Computed values

Q: What does DFT (PBEsol) give for MnZn (#221)?
A: The E_f is 0.10 eV per atom.

Q: What does PET-OMat-S (machine-learned potential) give for TaNbC2 (#156)?
A: The E_f is -0.58 eV per atom.

Task: estimate the DFT (PBE) result for Mn2Ag4GaSn (#166).
Answer: E_f 0.13 eV per atom

Q: What does DFT (PBEsol) give for Al2Ir (#123)?
A: The E_f is -0.59 eV per atom.

Task: estimate the r2SCAN meta-GGA result for ZnPtO3 (#63).
Answer: E_f -0.94 eV per atom

Q: What does PET-OMAD-S (machine-learned potential) give for Mg2HgZnS4 (#99) (remark: doubtful: it relaxed to a cell whose proportions differ from the given one's by over 8%)?
A: The E_f is -0.86 eV per atom.

Q: What does SevenNet-l3i5 (machine-learned potential) give for SbTaBi2Br2 (P-6m2) (remark: doubtful: it includes the strain energy of another functional's geometry)?
A: The E_f is 0.03 eV per atom.

Q: What does DFT (PBEsol) give for RuCoSi2 (#4)?
A: The E_f is -0.65 eV per atom.

Task: estimate the TPSS result for Ag4Bi (Ccce) (remark: doubtful: it includes the strain energy of another functional's geometry).
Answer: E_f 0.15 eV per atom

Task: estimate the PET-MAD-S 1.6+D3(BJ) (machine-learned potential) result for In3GaSe2S2 (#156).
Answer: E_f -0.71 eV per atom

Task: estimate the DFT (PBEsol) result for Zn3HgTe4 (#186).
Answer: E_f -0.33 eV per atom

Q: What does r2SCAN+rVV10+SOC give for Sn3PbSeS3 (Imma) (remark: doubtful: it includes the strain energy of another functional's geometry)?
A: The E_f is -0.49 eV per atom.

Q: What does r2SCAN meta-GGA give for HfSiC2 (#156) (remark: doubtful)?
A: The E_f is -0.24 eV per atom.

Task: estimate the PET-OMat-S (machine-learned potential) result for Ir4C (#221).
Answer: E_f 0.65 eV per atom

Task: estimate the DFT (PBEsol) result for RuNiAl2 (#99).
Answer: E_f -0.67 eV per atom

Q: What does MACE-MPA-0 (machine-learned potential) give for Mn4Te3Se (#166)?
A: The E_f is -0.15 eV per atom.